| Crystal | Symmetry | Case | Method | Cell volume per atom [Å³ per atom] |
|---|---|---|---|---|
| cubic ordered Ba0.5Sr0.5TiO3 | Fm-3m, No. 225 | under uniaxial strain of -1.5% in the [111] direction | GGA-PBEsol | 12 |